DyMn2Ge2 (I4/mmm), (100) surface, 7.8 Å film by GGA-PBEsol => surface energy 1.86 J/m2
orthorhombic ordered HfTa0.5Nb0.5Ge (Immm), (001) facet, 22.0 Å thick by HSE (remark: doubtful: it includes the strain energy of another functional's geometry) => surface energy 1.97 J/m2
tetragonal calcium rhodium gallium germanide (CaRh2GaGe) (P4/nmm), (100) facet, 8.3 Å thick by r²SCAN => surface energy 1.35 J/m2
Rh4PtGa5 (P4/mmm), (110) surface, 8.3 Å film by HSEsol (remark: doubtful: it includes the strain energy of another functional's geometry) => surface energy 1.68 J/m2
BaMgAuZn (R3m), (11-20) surface, 4.7 Å film by HSE12s+SOC (remark: doubtful: it includes the strain energy of another functional's geometry) => surface energy 0.62 J/m2
tetragonal intermetallic Zr5MoRh4 (P4/mmm), (110) facet, 4.7 Å thick by r2SCAN+SOC => surface energy 1.70 J/m2
monoclinic tantalum molybdenum silicide (TaMo2Si6) (C2/m), (100) facet, 11.8 Å thick by vdW-DF3-opt1 (remark: doubtful: it includes the strain energy of another functional's geometry) => surface energy 2.65 J/m2
tetragonal intermetallic Mg5PdCu4 (P4/mmm), (110) facet, 6.6 Å thick by HSE (remark: doubtful: it includes the strain energy of another functional's geometry) => surface energy 1.04 J/m2
cubic palladium nickel antimonide (PdNiSb) (F-43m), (110) facet, 6.2 Å thick by HISS (remark: doubtful: it includes the strain energy of another functional's geometry) => surface energy 1.09 J/m2
tetragonal intermetallic Sc2IrPt (P4/mmm), (110) facet, 6.8 Å thick by N12 (remark: doubtful: it includes the strain energy of another functional's geometry) => surface energy 1.64 J/m2
monoclinic intermetallic Ag8Al3 (C2/m), (001) facet, 10.1 Å thick by r2SCAN+D3(BJ)-ATM+SOC (remark: doubtful: it includes the strain energy of another functional's geometry) => surface energy 1.39 J/m2
orthorhombic intermetallic MoCo3 (Pmmn), (100) facet, 6.0 Å thick by GGA-PBEsol => surface energy 2.95 J/m2
hexagonal Sc2CS (P63/mmc), (11-20) facet, 5.1 Å thick by HSE (remark: doubtful: it includes the strain energy of another functional's geometry) => surface energy 1.92 J/m2
rhombohedral potassium zinc antimonide (K4ZnSb2) (R-3m), (11-20) facet, 11.9 Å thick by r²SCAN => surface energy 0.28 J/m2
orthorhombic ordered Si0.5Ge0.5O2 (Cmmm), (010) facet, 6.1 Å thick by rigid-ion Morse (force field) => surface energy 1.68 J/m2
monoclinic Ga2SSeTe (Cm), (010) facet, 9.7 Å thick by GGA-PBEsol => surface energy 0.33 J/m2